Calculated properties

1. a free-standing (010) film of 2 cation layers cut from polar orthorhombic (Pca21) HfO2, polar axis c, with 2 × (O replaced by 2 F) on each face per 26 Å² cell: r2SCAN+rVV10 (remark: not checked against measurements; it may have no barrier to the lower form; only metastable) cation interlayer distance d_1,2, counted from the surface and averaged over the two sides of the slab 2.340 Å
2. unsupported 8-cation-layer Hf0.5Zr0.5O2 (110) slab cleaved from the monoclinic P21/c phase, alternately stacked Hf and Zr planes, 2 Cl replacing one O at a coverage of 1 substitution(s) per 38 Å² cell on each face: r2SCAN+rVV10 (remark: not checked against measurements) out-of-plane distance between metal-ion layers 1 and 2, numbered from the termination with the higher vacuum level 1.448 Å, out-of-plane distance between metal-ion layers 2 and 3, numbered from the termination with the higher vacuum level 2.151 Å, out-of-plane distance between metal-ion layers 3 and 4, numbered from the termination with the higher vacuum level 1.500 Å, out-of-plane distance between metal-ion layers 4 and 5, numbered from the termination with the higher vacuum level 2.124 Å, out-of-plane distance between metal-ion layers 5 and 6, numbered from the termination with the higher vacuum level 1.500 Å, out-of-plane distance between metal-ion layers 6 and 7, numbered from the termination with the higher vacuum level 2.148 Å
3. unsupported (111) thin film of fluorite-structured CeO2 (Fm-3m) with 5 cation layers, uncapped, biaxial strain: -2%: r2SCAN+rVV10 (remark: not checked against measurements) cation interlayer distance d_1,2, counted from the surface and averaged over the two sides of the slab 3.190 Å, cation interlayer distance d_2,3, counted from the surface and averaged over the two sides of the slab 3.210 Å